Simulation summary

[OFR2] SnAg4Mg (F-43m, No. 216): calculated bandgap energy = 0.00 eV
[GW (G₀W₀@HSE06)] PdAg2Br6 (P-31m): calculated bandgap energy = 0.86 eV
[r2SCAN] Al4Ga3P7 (I-4m2, No. 119), in the Ga3Al4As7 lattice: calculated bandgap energy = 1.98 eV
[AM05] NiAs-type ScTe: calculated bandgap energy = 0.00 eV
[HSE12s] ThSiSe (I4/mmm, No. 139): calculated bandgap energy = 0.00 eV
[HSEsol] ThAg2Rb2S4 (C2/m, No. 12): calculated bandgap energy = 2.32 eV
[sX-LDA] InSbS2Se (P21/m, No. 11): calculated bandgap energy = 1.57 eV
[PBEsol] Ta3AlB8 (P6/mmm), on the lattice of Mg3AlB8: calculated bandgap energy = 0.00 eV
[WC] AlNiCoNb (F-43m, No. 216), +2% [111] uniaxial strain, lateral dimensions fixed: calculated bandgap energy = 0.00 eV
[HSE06] CuAuZr2 (P4/mmm, No. 123): calculated bandgap energy = 0.00 eV
[HSE12s] SnAu2Sb (R-3m, No. 166), +1.5% biaxial strain parallel to (11-20): calculated bandgap energy = 0.00 eV
[r2SCAN] HfCo2Si2 (I4/mmm, No. 139), at p = 6 GPa: calculated bandgap energy = 0.00 eV